Computed values

At the hybrid DFT (HSE06) level, a Si dangling bond (backed by two Ge and one O) with added Br near the interface of HfO2/SiO2 on Si0.75Ge0.25(001) strained to Si (0.4 Å into the Si0.75Ge0.25 from interface 4, the lower (001) face of Si0.75Ge0.25 against SiO2) (remark: one site in one model; the site was built around H, so may be tight; a lower structure may be missing; not checked against measurements) shows a binding energy (positive if bound) relative to a free Br atom (charge 0 before and after) of 3.67 eV, a binding energy (positive if bound) relative to a free Br atom (Fermi level at the VBM of Si0.75Ge0.25) of 3.67 eV, a binding energy (positive if bound) relative to a free Br atom (Fermi level at mid-gap of Si0.75Ge0.25) of 3.67 eV and a binding energy (positive if bound) relative to a free Br atom (Fermi level at the CBM of Si0.75Ge0.25) of 3.45 eV.